DFT results

cubic SiC2N4(110) with a cubic SrTiO3(110) overlayer / r²SCAN+rVV10 with HSE06 band edges / valence-band edge of SrTiO3 above that of SiC2N4 -0.35 eV / conduction-band edge of SrTiO3 above that of SiC2N4 -2.57 eV
a-HfO2 with a GaY overlayer / r²SCAN with HSE06 band edges (remark: a learned potential made the glass; doubtful) / hole injection barrier 4.526 eV
Fm-3m Pd(111) on R-3m BaSiF6(11-20) / r²SCAN+rVV10 / shortest nearest-neighbour distance across the interface 2.51 angstrom / interfacial dipole 0.37 eV
ZrRh3/c-BN(001) / r²SCAN with HSE06 band edges (remark: this method failed its lab check) / electron injection barrier 3.68 eV / hole injection barrier 2.10 eV
a-HfSiO4 with a Ba3Ni overlayer / r2SCAN (remark: a learned potential made the glass) / work function Φ of the detached electrode 2.286 eV
NiSi/Si(111), with segregated Ge / r2SCAN / interfacial energy 1.21 J/m²
Pd(001)/anti-rutile-type Ti2N(111) / r²SCAN+rVV10 (remark: this method failed its lab check) / ideal work of separation (W_sep) 4.06 J/m² / min(W_sep, 2γ_metal) 4.06 J/m² / contact angle 20 deg
a-Al2O3 with a crystalline V3NbC4 overlayer / r2SCAN (remark: a learned potential made the glass; this method failed its lab check) / effective work function 4.467 eV